formula  case  theory  remark  result
amorphous InGaZnO₄ generated with a cooling rate of 3 K/ps  O atom (of a hydroxyl; neighbours Zn at 2.13 Å (which has 4 O), In at 2.20 Å (6 O), In at 2.20 Å (5 O); H at 0.980 Å; 0.98 Å from the defect) at an O vacancy holding two H (charge +2; as one H on metal and a hydroxyl; the missing O was bonded to 2 In and 1 Ga; nearest metals Ga at 1.9 Å, In at 2.0 Å, In at 2.3 Å, Ga at 3.3 Å and Zn at 3.6 Å)  LAK ΔSCF on r²SCAN geometries  a learned potential made the glass; without the cell's charged background, about 0.2 eV higher per unit of positive charge  core-level O 1s binding-energy shift (relative to its element's mean in the defect-free film) 2.06 eV
bilayer of a-Al₂O₃ on top of a-InGaZn₄O₇  O atom (bonded to 1 H at 0.97 Å and 2 Al at 1.83 to 1.91 Å; bonded to the added H; 2.6 Å into the amorphous Al2O3 from the interface) at an O vacancy with added 2 H (charge +2; 1.2 Å into the amorphous Al2O3 from the interface) in a stack  HSE06 ΔSCF  atoms' shifts narrowly missed their lab check; one small model of the interface; includes a wider rearrangement of the stack  core-level O 1s binding-energy shift (relative to the same atom without the defect) 2.46 eV
monoclinic HfO₂(001) sandwiched between Ti₃AlC(001) electrodes  O atom (bonded to 3 Hf at 2.05 to 2.19 Å and 1 La at 2.55 Å; bonded to the added La; 4.2 Å into the monoclinic HfO2(001) from the electrode's outer plane) at La on Hf's site (2.8 Å into the monoclinic HfO2(001) from the electrode's outer plane) in a stack  r²SCAN ΔSCF  atoms' shifts narrowly missed their lab check; one small model of the interface; the stack's own moments are left out; the shift's zero is unsure by a few tenths of an eV  core-level O 1s binding-energy shift (relative to the mean line 3 to 5.5 Å from the metal in the monoclinic HfO2(001) without the defect) -0.09 eV
SiO₂/4H-SiC(11̄00) stack  O atom (bonded to 2 Si at 1.64 to 1.65 Å with an angle of 127°; 5.4 Å into the amorphous SiO2 from the interface) in a stack  HSE06 ΔSCF  atoms' shifts narrowly missed their lab check; one small model of the interface  core-level O 1s binding-energy shift (relative to the mean line inside the amorphous SiO2) -0.06 eV